DFT results

crystal, symmetry, system, method, remark, ω_max(Γ) [cm-1]
Pt2NiCuAl2, R3m, +6.75% shear strain between [1-100] and [11-20], PBEsol, without LO-TO splitting, 331
Hf5Co3, P4/mmm, -, SevenNet-0 (machine-learned potential), without LO-TO splitting, 121